DFT results

| formula | space group | case | theory | BSE refractive index at 589 nm | expt. |
|---|---|---|---|---|---|
| strontium scandate | Ama2 | +0.5% biaxial strain in the (010) plane | HSE06+BSE | 1.949 | - |
| GeTi3O8 | P2/m | - | HSE06+BSE | 2.535 | - |
| AlB<sub>2</sub>N<sub>3</sub> | Imm2 | at 8 GPa | HSE06+BSE | 2.216 | - |
| YInGe<sub>2</sub>O<sub>7</sub> | C2 | - | HSE06+BSE | 1.926 | - |
| β-gallium oxide | - | +2% uniaxial strain along [010] | G0W0+BSE | 1.950 | unstrained Ga2O3 (C2/m): refractive index = 1.84 (single crystal, at 980 nm, lower of two values) |
| ilmenite zinc metastannate | - | - | G0W0+BSE | 2.037 | - |
| aluminum nitride | Fm-3m | - | HSE06+BSE | 2.386 | AlN (wurtzite, P63mc): refractive index = 2.2 (300 K) |
| wurtzite magnesium telluride | P6<sub>3</sub>mc | +3% shear strain between [11-20] and [0001] | HSE06+BSE | 2.743 | - |
| Al3GaN4 | Pm-3m | - | HSE06+BSE | 2.302 | - |
| CaAl2O4 | P21/m | - | HSE06+BSE | 1.840 | CaAl2O4 (P21/c): refractive index = 1.643 (at 589 nm, single value) |
| Ca<sub>2</sub>Ge<sub>3</sub>O<sub>8</sub> | C2/m | - | HSE06+BSE | 1.926 | - |
| post-perovskite calcium stannate | - | - | HSE06+BSE | 2.039 | - |
| Ba<sub>3</sub>SiSe<sub>2</sub>S<sub>2</sub>O | Cm | - | HSE06+BSE | 2.478 | - |
| HfGeSi2O8 | Immm | - | HSE06+BSE | 1.954 | - |
| h-BN-type magnesium oxide | - | at 2 GPa | HSE06+BSE | 1.790 | MgO (Fm-3m) at ambient pressure: refractive index = 1.74 (mean index) |
| GeSiO4 | Cmmm | -1% biaxial strain in the (001) plane | HSE06+BSE | 1.944 | - |